First-principles data

When the point defect S_{Se} (next to 3 Cd and 1 Mg) in tetragonal ordered Mg₀.₁₂₅Cd₀.₇₅Zn₀.₁₂₅Se [I4̄m2] (substitution level 1/16) is calculated with r²SCAN, the substitutional energy is -0.20 eV.